DFT (PBEsol) gives MoW3Se6Te2 (No. 25) (-2% uniaxial strain along [001]) (remark: doubtful: the k-points may have missed a band edge, or a crossing of bands) a conduction-band effective mass of 0.60 m0.
DFT (PBE) gives Al4B3P7 (No. 8) (remark: doubtful) a conduction-band effective mass of 0.33 m0.
rev-vdW-DF2 gives SnGeO2 (P4/nmm) (+1.6% biaxial strain in the (001) plane) a conduction-band effective mass of 0.29 m0.
GFN1-xTB (tight binding) gives Si5GeN8 (No. 6) a conduction-band effective mass of 0.89 m0.
DFT (PBEsol) predicts that Cd4SeTe3 (No. 156) (-2% biaxial strain in the (0001) plane) (remark: doubtful: the gap is so narrow that the bands may be inverted) has a conduction-band effective mass of 0.05 m0.
DFT (r2SCAN) gives CdLi2SiTe4 (No. 82) (+2.25% shear strain between [100] and [001]) (remark: doubtful) a conduction-band effective mass of 0.62 m0.
DFT (PBE) gives Zn2Mg3O5 (No. 12) a conduction-band effective mass of 0.28 m0.
optB88-vdW gives Ti2CaBaO6 (No. 225) a conduction-band effective mass of 0.56 m0.
DFT (PBE) predicts that spinel zinc indate (No. 227) (+2% uniaxial strain along [111]) has a conduction-band effective mass of 0.17 m0.
DFT (LDA) predicts that HfMg2GeO6 (No. 146) has a conduction-band effective mass of 0.49 m0.
r²SCAN+rVV10 gives VLiK2S4 (No. 70) a conduction-band effective mass of 1.66 m0.
PBE+D3(BJ) predicts that ScB7N8 (No. 8) (remark: doubtful) has a conduction-band effective mass of 2.97 m0.